CAM-B3LYP run on Cu2CdGeS2Se2 (Fmm2) finished: calculated band gap = 3.87 eV
AM05 run on MgHgGe2As4 (I-4) finished: calculated band gap = 0.00 eV
r2SCAN+rVV10 run on SiSe2 (P-3m1), fixed SiS2 cell finished: calculated band gap = 0.31 eV; vs experiment: unstrained SiSe2 (phase not stated): band gap 2.4 eV
DD-RSH-CAM run on Ca2SiTe4 (I-42m) finished: calculated band gap = 2.79 eV
SCAN run on Sn3SiGe4 (Cm) finished: calculated band gap = 0.00 eV
DFT (LDA) run on RhB (Immm) finished: calculated band gap = 0.00 eV
HSE12s run on Co4Ga3Ge (P4/mmm), -0.5% uniaxial strain along [110] finished: calculated band gap = 0.00 eV
DFT-PBEsol run on AgAlSiTe3Se (P1) finished: calculated band gap = 1.20 eV
DFT-PBEsol run on AlP (P42/mnm), +1.5% uniaxial strain along [001] finished: calculated band gap = 1.48 eV; vs experiment: unstrained AlP (F-43m): band gap 2.43 eV
DFT (LDA) run on Sc2InAlN4 (P3m1), at 12 GPa finished: calculated band gap = 1.11 eV
HSE12s run on SrPdCu4 (P-6m2) finished: calculated band gap = 0.00 eV
RS-DDH run on ZnTe (P3m1) finished: calculated band gap = 2.07 eV; vs experiment: ZnTe (sphalerite, F-43m): band gap 2.25 eV (at Γ)
DFT-HSE06 run on InGa2PBi2 (P3m1) finished: calculated band gap = 0.00 eV
DFT-HSE06 run on CaAuH3 (R3m) finished: calculated band gap = 1.02 eV
DFT-HSE06 run on KLaGeF6 (P3) finished: calculated band gap = 6.11 eV
DFT-HSE06 run on Zr3Mo (Immm) finished: calculated band gap = 0.00 eV
DFT-HSE06 run on B19 TiPt, +3% axial strain in the [001] direction finished: calculated band gap = 0.00 eV
evGW@r2SCAN run on In4AlPAs4 (Imm2) finished: calculated band gap = 0.99 eV
DFT-HSE06 run on Ca2FeCo3Si2P2 (C2), -2.4% (001) biaxial strain finished: calculated band gap = 0.00 eV
DFT (LDA) run on Cs2PdF6 (P-3m1), at 20 gigapascals finished: calculated band gap = 2.13 eV
BEEF-vdW run on Ba2CoIn (R3m) finished: calculated band gap = 0.00 eV
HISS run on Hf2SnPtSe8 (P3m1) finished: calculated band gap = 0.90 eV
mTASK run on Ag2Ga2STe3 (C2), at 4.5 gigapascals finished: calculated band gap = 1.77 eV
HSE12 run on SrCa2NAs (P4/mmm) finished: calculated band gap = 1.34 eV
DFT (LDA) run on L10 TiAl, sheared by +3.6% between the [001] and [110] axes finished: calculated band gap = 0.00 eV; vs experiment: unstrained TiAl (phase not stated): band gap 0 eV (metallic, no gap)
r2SCAN+D3(BJ) run on Ga3BP3Sb (Amm2) finished: calculated band gap = 1.12 eV
DFT-PBEsol run on Cs2KI3 (P-3m1) finished: calculated band gap = 3.82 eV
DD-PBE0 run on Ba2Sc2O5 (P4/mmm), at 9 gigapascals finished: calculated band gap = 3.66 eV
DFT-PBEsol run on Hg2ZnSSe2 (Imm2), fixed Cd2ZnSSe2 cell finished: calculated band gap = 0.00 eV
QSGW run on RbZnSb (P-6m2) finished: calculated band gap = 1.52 eV
DFT-HSE06 run on CdHg3Zn4Te8 (P3m1) finished: calculated band gap = 0.78 eV
DFT-HSE06 run on CuNiAgIn2 (Cm) finished: calculated band gap = 0.00 eV